Calculated properties

[PET-OMat-S+D3(BJ) (machine-learned potential)] K₃BP₂ in C2/c: formation enthalpy = -0.42 eV atom⁻¹
[DFT (LDA)] calcium mercury bromide Ca₂HgBr₆ in C2/m (remark: doubtful: it includes the strain energy of another functional's geometry): formation enthalpy = -1.80 eV atom⁻¹
[DFT-PBEsol] Fe₃CoNi intermetallic in R3m (remark: not the ground state): formation enthalpy = 0.07 eV atom⁻¹
[r²SCAN+rVV10] barium iron hydride BaFe₂H₆ in P6/mmm (remark: doubtful: it includes the strain energy of another functional's geometry): formation enthalpy = -0.27 eV atom⁻¹